W2MoSe4S2 (P3m1, #156) / r2SCAN and r2SCAN+rVV10 (remark: signs depend on the cell's orientation) / electronic term of the EO tensor element r33 0.59 pm/V / electronic term of the EO tensor element r22 0.39 pm/V / electronic term of the EO tensor element r51 -0.18 pm/V / electronic term of the EO tensor element r13 -0.07 pm/V
Zr2Ni2AlSb (I-42d, #122) / r²SCAN (remark: signs depend on the cell's orientation) / electronic term of the EO tensor element r41 -3.96 pm/V / electronic term of the EO tensor element r63 -3.98 pm/V
Sr9As4S15 (R3m) / r2SCAN and r2SCAN+rVV10 (remark: signs depend on the cell's orientation) / electronic term of the EO tensor element r33 4.58 pm/V / electronic term of the EO tensor element r51 0.58 pm/V / electronic term of the EO tensor element r13 0.57 pm/V / electronic term of the EO tensor element r22 -0.12 pm/V
SrGa2O4 (P21) / r²SCAN (remark: signs depend on the cell's orientation) / electronic term of the EO tensor element r32 -0.26 pm/V / electronic term of the EO tensor element r22 0.18 pm/V / electronic term of the EO tensor element r12 -0.04 pm/V / electronic term of the EO tensor element r52 0.08 pm/V / electronic term of the EO tensor element r43 -0.26 pm/V / electronic term of the EO tensor element r61 -0.04 pm/V
BaSrMgAs2 (Cmc21) / r2SCAN and r2SCAN+rVV10 (remark: signs depend on the cell's orientation) / electronic term of the EO tensor element r33 0.24 pm/V / electronic term of the EO tensor element r23 0.48 pm/V / electronic term of the EO tensor element r42 0.46 pm/V / electronic term of the EO tensor element r13 0.81 pm/V / electronic term of the EO tensor element r51 0.82 pm/V
MgInAlF6 (P312, #149) / r²SCAN (remark: signs depend on the cell's orientation) / electronic term of the EO tensor element r22 -0.29 pm/V / electronic term of the EO tensor element r41 0.00 pm/V
RuAsP (Pmn21, #31) / r²SCAN (remark: signs depend on the cell's orientation) / electronic term of the EO tensor element r33 1.70 pm/V / electronic term of the EO tensor element r13 0.50 pm/V / electronic term of the EO tensor element r23 0.21 pm/V / electronic term of the EO tensor element r51 0.43 pm/V / electronic term of the EO tensor element r42 0.23 pm/V
Y2CrO6 (I-42m, #121) / r²SCAN (remark: signs depend on the cell's orientation) / electronic term of the EO tensor element r63 0.03 pm/V / electronic term of the EO tensor element r41 0.03 pm/V
Ca2MgCrN4 (Pmn21, #31) / r²SCAN (remark: signs depend on the cell's orientation) / electronic term of the EO tensor element r33 1.46 pm/V / electronic term of the EO tensor element r23 -0.59 pm/V / electronic term of the EO tensor element r51 -0.46 pm/V / electronic term of the EO tensor element r42 -0.58 pm/V / electronic term of the EO tensor element r13 -0.42 pm/V
Ag2GaBSe4 (I-4, #82) / r²SCAN (remark: signs depend on the cell's orientation) / electronic term of the EO tensor element r41 -2.18 pm/V / electronic term of the EO tensor element r63 -2.08 pm/V / electronic term of the EO tensor element r51 2.17 pm/V / electronic term of the EO tensor element r13 2.07 pm/V
TiRhSn (Cm, #8) / r²SCAN (remark: signs depend on the cell's orientation) / electronic term of the EO tensor element r33 2.44 pm/V / electronic term of the EO tensor element r23 0.78 pm/V / electronic term of the EO tensor element r51 0.11 pm/V / electronic term of the EO tensor element r42 0.80 pm/V / electronic term of the EO tensor element r31 0.16 pm/V / electronic term of the EO tensor element r21 0.20 pm/V
YAgMgF6 (P42nm) / r²SCAN (remark: signs depend on the cell's orientation) / electronic term of the EO tensor element r51 -0.01 pm/V / electronic term of the EO tensor element r33 0.15 pm/V / electronic term of the EO tensor element r13 -0.01 pm/V
ordered Hf0.75Zr0.25O2 (I-42m, #121) / r²SCAN (remark: signs depend on the cell's orientation) / electronic term of the EO tensor element r41 -0.09 pm/V / electronic term of the EO tensor element r63 -0.08 pm/V
CsGeB3O7 (Pna21, #33) / r²SCAN (remark: signs depend on the cell's orientation) / electronic term of the EO tensor element r33 -0.76 pm/V / electronic term of the EO tensor element r23 0.52 pm/V / electronic term of the EO tensor element r51 0.22 pm/V / electronic term of the EO tensor element r42 0.50 pm/V / electronic term of the EO tensor element r13 0.24 pm/V
La3AlS6 (Cmc21, #36) / r2SCAN and r2SCAN+rVV10 (remark: signs depend on the cell's orientation) / electronic term of the EO tensor element r33 0.76 pm/V / electronic term of the EO tensor element r23 -0.41 pm/V / electronic term of the EO tensor element r13 -0.51 pm/V / electronic term of the EO tensor element r51 -0.50 pm/V / electronic term of the EO tensor element r42 -0.39 pm/V
Cu3NbSeS3 (R3m, #160) / r²SCAN (remark: signs depend on the cell's orientation) / electronic term of the EO tensor element r33 -0.83 pm/V / electronic term of the EO tensor element r13 0.74 pm/V / electronic term of the EO tensor element r51 0.73 pm/V / electronic term of the EO tensor element r22 0.53 pm/V
Sc3BO6 (Cmc21, #36) / r²SCAN (remark: signs depend on the cell's orientation) / electronic term of the EO tensor element r23 -0.35 pm/V / electronic term of the EO tensor element r13 -0.36 pm/V / electronic term of the EO tensor element r42 -0.34 pm/V / electronic term of the EO tensor element r51 -0.36 pm/V / electronic term of the EO tensor element r33 0.59 pm/V
ScWN3 (R3c, #161) / r²SCAN (remark: signs depend on the cell's orientation) / electronic term of the EO tensor element r33 4.69 pm/V / electronic term of the EO tensor element r51 0.38 pm/V / electronic term of the EO tensor element r13 0.27 pm/V / electronic term of the EO tensor element r22 -0.50 pm/V
La3WO6(BO3) (P63, #173) / r²SCAN (remark: signs depend on the cell's orientation) / electronic term of the EO tensor element r33 0.17 pm/V / electronic term of the EO tensor element r13 -0.11 pm/V / electronic term of the EO tensor element r51 -0.11 pm/V / electronic term of the EO tensor element r41 0.00 pm/V
BaSiB2Se6 (P1) / r²SCAN (remark: signs depend on the cell's orientation) / electronic term of the EO tensor element r22 2.92 pm/V / electronic term of the EO tensor element r11 1.88 pm/V / electronic term of the EO tensor element r33 1.05 pm/V / electronic term of the EO tensor element r13 0.88 pm/V / electronic term of the EO tensor element r53 -1.60 pm/V / electronic term of the EO tensor element r31 -1.52 pm/V
Cd4Te3Se (R3m) / r2SCAN and r2SCAN+rVV10 (remark: signs depend on the cell's orientation) / electronic term of the EO tensor element r33 6.07 pm/V / electronic term of the EO tensor element r22 3.44 pm/V / electronic term of the EO tensor element r13 -1.98 pm/V / electronic term of the EO tensor element r51 -1.96 pm/V
SrTaAsO6 (P312) / r²SCAN (remark: signs depend on the cell's orientation) / electronic term of the EO tensor element r22 -0.49 pm/V / electronic term of the EO tensor element r41 0.00 pm/V
ordered In0.125Al0.875N (Cm, #8) / r²SCAN (remark: signs depend on the cell's orientation) / electronic term of the EO tensor element r11 0.45 pm/V / electronic term of the EO tensor element r21 -0.01 pm/V / electronic term of the EO tensor element r31 0.01 pm/V / electronic term of the EO tensor element r62 -0.01 pm/V / electronic term of the EO tensor element r53 0.01 pm/V / electronic term of the EO tensor element r23 0.01 pm/V
Cu2Ga2Te3S (C2) / r2SCAN and r2SCAN+rVV10 (remark: signs depend on the cell's orientation) / electronic term of the EO tensor element r43 -3.39 pm/V / electronic term of the EO tensor element r63 -3.15 pm/V / electronic term of the EO tensor element r32 -3.43 pm/V / electronic term of the EO tensor element r41 -3.17 pm/V / electronic term of the EO tensor element r52 -3.12 pm/V / electronic term of the EO tensor element r12 2.66 pm/V